First-principles data

We ran DFT (r2SCAN) on SnAl3IrY3Si (#174) and found that its color coordinate L* is 75, its redness (a*) is 2, its b* (CIELAB color) is -1 and its CIE 1976 a,b chroma is 2.
When ZnNi3Mg2 (#166) is calculated with DFT (r2SCAN), the color coordinate L* is 82, the redness (a*) is 2, the b* (CIELAB color) is 17 and the CIE 1976 a,b chroma is 17.
When AlRuHf (#63) is calculated with DFT (r2SCAN), the color coordinate L* is 74, the redness (a*) is -2, the b* (CIELAB color) is 0.00 and the CIE 1976 a,b chroma is 2.
We ran DFT (r2SCAN) on GaPd2Mg3Y3 (#189) and found that its color coordinate L* is 82, its redness (a*) is -3, its b* (CIELAB color) is 6 and its CIE 1976 a,b chroma is 7.